First-principles data

Compound & Functional & Remark & Mass density ρm [g/cc] & E-modulus [GPa] & Cation coordination number (mean) & avg. bond length [Å] & ΔE_form [eV/atom] \\
\hline
amorphous Al72Mg23Nb5 oxide & r²SCAN+rVV10 & a learned potential made the glass & 3.240 & 145 & 4.69 & 1.874 & -3.15 \\